| compound | symmetry | functional | result |
|---|---|---|---|
| ZrRuAu2 | #123 | r2SCAN | nearest neighbours (Au–Au) 2.77 Å; nearest neighbours (Zr–Ru) 2.77 Å |
| C4N4S4Cl2 | #61 | r2SCAN+rVV10 | hole mass (along b) 1.2 m_e; hole mass (along c) 1.7 m_e; hole mass (along a) 6.2 m_e |
| Rh2SnAs | #31 | r2SCAN | states at the Fermi level 0.19 per eV per atom |
| Y2Au3Ga5 | #115 | r2SCAN | resistivity times mean free path along worst axis 21.8 ×10⁻¹⁶ Ω m² |
| TiMoF6 | #12 | r2SCAN+U | Neel temperature 74 K; mean field temperature 109 K; Curie Weiss temperature -56 K; magnon bandwidth 54 meV; fastest magnon speed 7.4 km/s; slowest magnon speed 4.0 km/s |
| K3YIr2O9 | P63/mmc | r2SCAN shifted to the HSE06 gap | calculated onset above band gap 0.18 eV; onset of direct absorption at 10 per μm 2.32 eV; direct absorption at 589 nm 0.39 per μm; efficiency of an ideal solar cell 0.5 μm thick by direct absorption 18.4 % |
| MnNi14Ge | #123 | r2SCAN | states at the Fermi level 1.16 per eV per atom |
| AuSn3Sb2 | #71 | r2SCAN+rVV10 | elastic constant (C44) 24.4 GPa; elastic constant (C55) 19.8 GPa; elastic constant (C66) 24.1 GPa |